DFT results

## rutile O2Sn (P4_2/mnm), tin-site manganese (Mn_Sn), neutral charge state, spin moment 3 μ_B, defect density 1×10²⁰ cm⁻³, orientationally averaged
PBEsol (partly with r²SCAN force constants) + T-matrix and Boltzmann transport results
remark: the same calculation in r2SCAN missed its lab check; leaves out scattering by the defect's spin or reorientation
phonon thermal conductivity degradation (T = 300 K): 13 %
extra thermal resistivity at T = 300 K: 4.1 m K/kW

## single Sn adatom at a close-packed step of fcc Co(100)
transition-state theory on r²SCAN+rVV10 with RPBE's prefactor results
remark: this method missed its lab check on barriers
intralayer hop rate per path on the terrace, 25 °C: 88000 s⁻¹
intralayer hop rate per path on the terrace, 100 °C: 2.6e+06 s⁻¹
intralayer hop rate per path on the terrace, 250 °C: 1.3e+08 s⁻¹
intralayer hop rate per path on the terrace, 400 °C: 1.1e+09 s⁻¹

## Cu2O(111) (clean surface), surface O atom (bonded to Cu, and to C and Al of the adsorbate; 1.1 Å above the adsorbate-free surface's top heavy atom) beside reacted AlMe2(OiPr) (split into C4H10AlO (on Cu and O) and CH3 (on O)), surface coverage 0.81 nm⁻²
r²SCAN on r²SCAN+rVV10 geometries results
remark: another termination may be more stable; the surface is metastable, as it has a lower form; includes a rearrangement of the slab; other products may be lower
O Bader charge (ground state): -1.30 e
final-state partial charge on O from Bader analysis, including the charge of the core hole: -0.78 e

## MoSi2 (I4/mmm), bound O–vacancy pair, with the vacancy on the Si site,
r²SCAN+rVV10 on rescaled r²SCAN geometries results
remark: not checked against measurements
log₁₀(N_vac/N_host) for a trapped O fraction of 0.5 at T = 100 °C: -29.7
log₁₀(N_vac/N_host) for a trapped O fraction of 0.5 at T = 400 °C: -16.8
log₁₀(N_vac/N_host) for a trapped O fraction of 0.5 at T = 800 °C: -10.9

## In-Ga-O in the amorphous phase (In:Ga at. ratio 1:1), O atom (bonded to 1 In and 2 Ga; 2.75 Å from the defect) at interstitial H (charge -1; as H on metal; nearest metals Ga at 1.5 Å, Ga at 2.6 Å, Ga at 2.9 Å, In at 2.9 Å and Ga at 3.0 Å)
HSE06 on r²SCAN geometries results
remark: such values missed their lab check; a learned potential made the glass; usually not the lowest form at this charge; includes a lasting rearrangement of the glass
oxygen-17 quadrupolar coupling C_Q: 6.26 MHz

## amorphous In-Zn oxide (In:Zn = 2:1), O atom (of a hydroxyl; neighbours Zn at 1.99 Å (which has 4 O), In at 2.15 Å (5 O), Zn at 2.32 Å (5 O); H at 0.987 Å; 0.99 Å from the defect) at interstitial H (charge +1; as a hydroxyl; nearest metals Zn at 2.3 Å, Zn at 2.4 Å, In at 2.7 Å, Zn at 2.9 Å and In at 2.9 Å)
LAK on r²SCAN geometries results
remark: such values missed their lab check; a learned potential made the glass
oxygen-17 quadrupolar coupling C_Q: -4.23 MHz
η_Q: 0.60

## self-trapped holes (a peroxide at charge +2) in amorphous InGaZnO4 of low density (5.53 g/cm³)
HISS results
remark: a learned potential made the glass; not checked against measurements, and a related check on crystals missed
(+2/0) transition level standard deviation over sites at the upper edge of the valence band: 0.23 eV
standard deviation among valence-band-edge sites of the +2/0 charge-state transition level referenced to the valence band maximum: 0.21 eV

## reactant-side complex (gas-phase protolysis, RuClF(CO)3 + HF → RuF2(CO)3 + HCl), spin singlet
ωB97X-D3(BJ) results
separation of the hydrogen and chlorine atoms between which the reaction forms a bond: 3.06 Å
Mayer bond order for the hydrogen–chlorine bond established in the course of the reaction: 0.00